ωB97X-D3(BJ) gives gaseous SbH(NEtMe)2⁻ (doublet, anion of: bis(ethylmethylamido)hydridoantimony) (remark: the ion is at best metastable) a distance between the central Sb atom and a coordinating H atom of 1.719 angstrom, a distance between the central Sb atom and a coordinating N atom of 2.210 angstrom, a hydrogen–antimony–nitrogen angle of 82 degrees and a nitrogen–antimony–nitrogen angle of 154 degrees.